DFT results

We ran DFT (PBEsol) on tetragonal Ti8Nb2CrSb5 (I422) and found that its formation enthalpy is -0.45 eV/atom.
When trigonal TiRhZn (P-3m1) is calculated with r2SCAN meta-GGA, the formation enthalpy is -0.64 eV/atom.
We ran r2SCAN meta-GGA on CaNi5B2 (Immm) and found that its formation enthalpy is -0.30 eV/atom.
Experiment gives ZnO (P63mc) a formation enthalpy of -350.5 kJ/mol (hexagonal, 298 K). We ran r2SCAN+U on wurtzite zinc oxide (P6_3mc) and found that its formation enthalpy is -1.71 eV/atom.
We ran r2SCAN meta-GGA on Li2CaGeO4 (I-42m) and found that its formation enthalpy is -2.45 eV/atom.
We ran r2SCAN meta-GGA on cubic Ti4P3 (I-43d) and found that its formation enthalpy is -1.25 eV/atom.
We ran r2SCAN+rVV10 on orthorhombic TiGeTe4 (Cmc2_1) and found that its formation enthalpy is -0.44 eV/atom.
We ran r2SCAN+rVV10 on MgPdF6 (R-3) and found that its formation enthalpy is -2.39 eV/atom.